DFT results

compound & space group & functional & result \\
\hline
orthorhombic La-In-Sn compound La$_2$InSn$_5$ & Pbam & r²SCAN & interband ε2 (0.5 eV) 111; interband ε2 (0.75 eV) 81; interband ε2 (1 eV) 63; interband ε2 (1.25 eV) 40; interband ε2 (1.5 eV) 29; interband ε2 (2 eV) 21 \\
monoclinic P2 Se3 Sn6 Te1 & C2/m & r2SCAN+rVV10 & interband ε2 (0.5 eV) 20; interband ε2 (0.75 eV) 4.4; interband ε2 (1 eV) 1.8; interband ε2 (1.25 eV) 6.5; interband ε2 (1.5 eV) 26; interband ε2 (2 eV) 57 \\
cubic Ta-Pd-Au compound Ta$_6$PdAu & Pm$\bar{3}$ & r²SCAN & interband ε2 (0.5 eV) 79; interband ε2 (0.75 eV) 63; interband ε2 (1 eV) 66; interband ε2 (1.25 eV) 46; interband ε2 (1.5 eV) 38; interband ε2 (2 eV) 30 \\
tetragonal Ba-Mg compound BaMg$_4$ & I4/mmm & r²SCAN & interband ε2 (0.5 eV) 46; interband ε2 (0.75 eV) 42; interband ε2 (1 eV) 46; interband ε2 (1.25 eV) 41; interband ε2 (1.5 eV) 30; interband ε2 (2 eV) 15 \\
Ru2HfAl & P4/mmm & r²SCAN & interband ε2 (0.5 eV) 23; interband ε2 (0.75 eV) 13; interband ε2 (1 eV) 9.1; interband ε2 (1.25 eV) 6.5; interband ε2 (1.5 eV) 8.0; interband ε2 (2 eV) 12 \\
orthorhombic La-Cu-Zn compound La$_3$Cu$_9$Zn$_2$ & Immm & r²SCAN & interband ε2 (0.5 eV) 114; interband ε2 (0.75 eV) 59; interband ε2 (1 eV) 37; interband ε2 (1.25 eV) 30; interband ε2 (1.5 eV) 24; interband ε2 (2 eV) 17 \\
tetragonal Ag4 Ge1 Sb3 Sr2 & P$\bar{4}$m2 & r2SCAN+rVV10 & interband ε2 (0.5 eV) 87; interband ε2 (0.75 eV) 32; interband ε2 (1 eV) 22; interband ε2 (1.25 eV) 13; interband ε2 (1.5 eV) 9.3; interband ε2 (2 eV) 11 \\
rhombohedral LaYS$_2$ (lanthanum yttrium sulfide) & R$\bar{3}$m & r²SCAN & interband ε2 (0.5 eV) 34; interband ε2 (0.75 eV) 8.7; interband ε2 (1 eV) 3.7; interband ε2 (1.25 eV) 2.2; interband ε2 (1.5 eV) 1.7; interband ε2 (2 eV) 2.0 \\
cubic Ti-Tc-Rh-Sn compound TiTcRhSn & F$\bar{4}$3m & r²SCAN & interband ε2 (0.5 eV) 9.4; interband ε2 (0.75 eV) 8.5; interband ε2 (1 eV) 8.8; interband ε2 (1.25 eV) 13; interband ε2 (1.5 eV) 18; interband ε2 (2 eV) 30 \\
Sc3Rh4Cu & R-3m & r²SCAN & interband ε2 (3 eV) 12; interband ε2 (5 eV) 15 \\
tetragonal ordered Ba$_{0.2}$Ca$_{0.8}$Mg & P4/mmm & r²SCAN & interband ε2 (0.5 eV) 60; interband ε2 (0.75 eV) 18; interband ε2 (1 eV) 11; interband ε2 (1.25 eV) 11; interband ε2 (1.5 eV) 9.7; interband ε2 (2 eV) 11 \\
hexagonal Tb-Hg compound TbHg$_3$ & P6$_3$/mmc & r²SCAN & interband ε2 (0.5 eV) 104; interband ε2 (0.75 eV) 63; interband ε2 (1 eV) 49; interband ε2 (1.25 eV) 33; interband ε2 (1.5 eV) 26; interband ε2 (2 eV) 13 \\
hexagonal Bi1 C2 S1 Ti4 & P$\bar{6}$m2 & r²SCAN & interband ε2 (3 eV) 12; interband ε2 (5 eV) 13 \\
rhombohedral HfNbC$_2$ (hafnium niobium carbide) & R$\bar{3}$m & r²SCAN & interband ε2 (0.5 eV) 54; interband ε2 (0.75 eV) 16; interband ε2 (1 eV) 9.7; interband ε2 (1.25 eV) 8.1; interband ε2 (1.5 eV) 7.0; interband ε2 (2 eV) 5.8 \\
tetragonal Ti-W-Zn compound TiWZn & P4/nmm & r²SCAN & interband ε2 (3 eV) 23; interband ε2 (5 eV) 13 \\
tetragonal As1 Ca1 P1 Ru2 & I4mm & r²SCAN & interband ε2 (3 eV) 13; interband ε2 (5 eV) 10 \\